Crystal, Symmetry, Case, Functional, Remark, ΔH_f [eV atom⁻¹]
YZnSn2, P4/nmm, -, PBEsol, -, -0.5
Co3Pd2Ge3, P3m1, -, HSE06, doubtful: it includes the strain energy of another functional's geometry, 0.0
BaPrAlO4, Cmcm, -, N12, -, -3.0
KNaCdSnS4, I-4, I-4 order with 33% unlike pairs, PBEsol, -, -0.7
WSi4C5, P3m1, -, rMS-RPBEl, -, 0.0
MoCo3B2, P6/mmm, -, r2SCAN, -, -0.1
InSc4N5, R-3m, -, PET-OMat-S (machine-learned potential), -, -1.5
MnRh5Ni2, I4/mmm, -, PET-OMat-S (machine-learned potential), -, 0.0